| formula | space group | system | method | result |
|---|---|---|---|---|
| TaAs | #109 | - | r²SCAN+rVV10 | adhesion energy per unit area on MgO(001) at the r²SCAN+rVV10 level 0.82 J/m²; wetting ratio with the (001) surface of MgO calculated using r2SCAN with rVV10 nonlocal correlation 0.17 |
| Sc5HfN6 | C2/m | partner: MgO(001), face: (1 1 1) | r²SCAN+rVV10 | adhesion energy per unit area on MgO(001) at the r²SCAN+rVV10 level 0.79 J/m²; wetting ratio with the (001) surface of MgO calculated using r2SCAN with rVV10 nonlocal correlation 0.16 |
| Ti₆Ge₅ | #72 | - | r²SCAN+rVV10 | adhesion energy per unit area on MgO(001) at the r²SCAN+rVV10 level 0.80 J/m²; wetting ratio with the (001) surface of MgO calculated using r2SCAN with rVV10 nonlocal correlation 0.21 |
| TiTe₃ | #11 | - | r²SCAN+rVV10 | adhesion energy per unit area on MgO(001) at the r²SCAN+rVV10 level 0.38 J/m²; interfacial energy with MgO(001) (r2SCAN+rVV10) 1.09 J/m² |
| Cu2TiAl | Fm-3m | - | r²SCAN+rVV10 | adhesion energy per unit area on MgO(001) at the r²SCAN+rVV10 level 1.54 J/m²; wetting ratio with the (001) surface of MgO calculated using r2SCAN with rVV10 nonlocal correlation 0.32 |
| Sc₃SbTe₂ | #166 | partner: MgO(001), face: (1 0 1) | r²SCAN+rVV10 | adhesion energy per unit area on MgO(001) at the r²SCAN+rVV10 level 0.75 J/m²; wetting ratio with the (001) surface of MgO calculated using r2SCAN with rVV10 nonlocal correlation 0.36 |
| Sc4SbTe4 | C2/m | - | r²SCAN+rVV10 | adhesion energy per unit area on MgO(001) at the r²SCAN+rVV10 level 0.40 J/m²; interfacial energy with MgO(001) (r2SCAN+rVV10) 1.44 J/m²; wetting ratio with the (001) surface of MgO calculated using r2SCAN with rVV10 nonlocal correlation 0.35 |
| BaLaSi2 | Cmcm | - | r²SCAN+rVV10 | adhesion energy per unit area on MgO(001) at the r²SCAN+rVV10 level 0.32 J/m²; interfacial energy with MgO(001) (r2SCAN+rVV10) 1.54 J/m²; wetting ratio with the (001) surface of MgO calculated using r2SCAN with rVV10 nonlocal correlation 0.27 |